## HF/AcOH-induced Si–O scission in Si(OH)₃-OSi(OH)₃ (a cluster mimicking SiO₂) in aqueous medium, 3 further explicit waters, etchant at 1 mol/L, its parts already together, a second alternative to the lowest path found, associative path
ωB97M-V/SMD//B3LYP-D4 results
remark: this method missed its lab check
overall free-energy barrier ΔG‡ (25 °C, largest climb from the reactants or any earlier minimum): 57.6 kJ/mol